First-principles data

- amorphous form of InGaZnO4, O atom (bonded to 1 In and 2 Ga; 3.19 Å from the defect) at an O vacancy (charge +2; the missing O was bonded to 1 In, 2 Ga and 1 Zn; nearest metals Ga at 2.2 Å, Ga at 2.2 Å, In at 2.3 Å, Zn at 2.7 Å and In at 3.3 Å): r2SCAN (remark: not checked against measurements; a learned potential made the glass; without the cell's charged background, about 0.2 eV higher per unit of positive charge; with the core hole its sign may differ) initial-state O 1s binding-energy shift (relative to its element's mean in the defect-free film) 0.20 eV, initial-state O 1s binding-energy shift (relative to the same atom without the defect) 0.08 eV